Calculated properties

Br6 Cs1 Hf1 Rb1 in No. 82 | DD-r2SCANH+SOC | theoretical electronic band gap 5.62 eV
ordered Mg₀.₇₅Hg₀.₂₅Se in No. 215, under biaxial strain of +0.8% in the (111) plane | HSE06 | theoretical electronic band gap 2.22 eV